DFT results

1. Mg3Cd3S4Te2 (P3m1): HSE06 hybrid DFT volume 27.4 Å³/atom